Computed values

Compound & Case & Functional & Remark & Result \\
\hline
aqueous-phase conversion of [Ti(H$_2$O)$_6$]³⁺ to [Ti(C$_3$H$_2$O$_4$)(H$_2$O)$_4$]⁺ by uptake of C$_3$H$_2$O$_4$²⁻ and loss of 2 H$_2$O & ligand, in any protonation state: malonate & ωB97M-V/C-PCM//B3LYP-D4 with no outer waters & the same calculation in ωB97M-V/SMD missed its lab check & lg K for complex formation at 25 °C 37.4 \\
displacement of 2 H$_2$O from aqueous [Ce(H$_2$O)$_8$]³⁺ by one C$_6$H$_5$O$_3$⁻ anion to form [Ce(C$_6$H$_5$O$_3$)(H$_2$O)$_6$]²⁺ & ligand, in any protonation state: maltolate & ωB97M-V/SMD//B3LYP-D4 with no outer waters & this method missed its lab check; the method's mean absolute error on like measurements is 9.3 log units & lg K for complex formation at 25 °C 15.1; standard-state reaction Gibbs free energy (25 °C) -86.0 kJ mol⁻¹ \\
aqueous-phase ligand exchange equilibrium [Cr(C$_3$H$_4$N$_2$)(H$_2$O)$_5$]³⁺ + C$_3$H$_4$N$_2$ ⇄ [Cr(C$_3$H$_4$N$_2$)$_2$(H$_2$O)$_4$]³⁺ + H$_2$O & ligand, in any protonation state: imidazole & LC-ωPBE-D3(BJ)/SMD//B3LYP-D4 with no outer waters & the same calculation in ωB97M-V/SMD missed its lab check; the method's mean absolute error on like measurements is 10.4 log units & lg K for complex formation at 25 °C 8.5 \\
aqueous-phase conversion of [Ce(H$_2$O)$_8$]³⁺ to [Ce(C$_2$H$_6$O$_7$P$_2$)(H$_2$O)$_6$]⁺ by uptake of C$_2$H$_6$O$_7$P$_2$²⁻ and loss of 2 H$_2$O & ligand, in any protonation state: 1-hydroxyethane-1,1-diphosphonate & PBE0-D3(BJ)/SMD//B3LYP-D4 with 12 explicit outer waters & the same calculation in ωB97M-V/SMD missed its lab check; the method's mean absolute error on like measurements is 3.3 log units & lg K for complex formation at 25 °C 10.4 \\